A freestanding nanowire (growth direction [10-10], diameter 0.92 nm) of Al3Ir (P63/mmc) (32 atoms per unit cell, composition Al24Ir8) was studied in r2SCAN (remark: not checked against measurements; partly reconstructed from the ideal cut), where its excess energy with respect to bulk at 0 K equals 0.737 eV/atom and its (E − E_bulk)/A at 0 K (A the nominal surface area) equals 1.77 J/m2.